Within DFT-r2SCAN, a HfTa2B4(112) slab (#71) is found to have a work function of 4.3 eV.
α-Ga4GeO8 (#12) was studied in DFT-r2SCAN, where its enthalpy of formation equals -2.0 eV/atom.